At the DFT-PBEsol level, Zr-doped polar orthorhombic (Pca2_1) HfO₂ with Zr on 75% of cation sites, the dopants filling adjacent cation planes normal to the polar phase's c axis in turn (σ = 0, Zr₂₄Hf₈O₆₄ supercell) shows a lattice constant a of 5.250 Å, a unit-cell edge b of 5.042 Å and a c-axis lattice parameter of 5.063 Å.